Rb2LiAs [Cmcm], (010) surface, 8.2 Å slab
functional: rMS-RPBEl
remark: doubtful: it includes the strain energy of another functional's geometry
surface energy: 0.30 J/m2

Cu2SiSe3 [Cmc21]
functional: N12
mean electron effective mass: 0.12 m_e

MgZnSe2 [P3m1]
functional: HSE03
calculated widest gap near the Fermi level: 2.580 eV
calculated gap between filled and empty levels: 2.580 eV

In6Ga2PtO8 [Fm-3m], Pb_Ga center, 1/4 substitution
functional: DFT-LDA
remark: doubtful: the moment doesn't fit the electron count, so bands are partly filled on this k-mesh
calculated widest gap near the Fermi level: 1.593 eV
calculated gap between filled and empty levels: 0.000 eV

CaTi2WO8 [C2/m], (110) surface, 14.1 Å film
functional: DFT-LDA
calculated band gap: 2.20 eV

PtPd [P-6m2]
functional: hybrid DFT (HSE06)
density of states within about 0.4 eV of the Fermi level: 1.213 states/eV per atom

Ti5Se4 [I4/m], S_Se center, 1/12 substitution
functional: DFT (r2SCAN)
lattice constant a: 9.658 Å
lattice constant c: 3.485 Å
mean distance from the doped site to its 6 nearest neighbours: 2.510 Å
change in volume per atom: -0.784 %

InHBr [C2/m], (010) surface, 13.1 Å slab
functional: DFT-LDA
ionization energy: 5.67 eV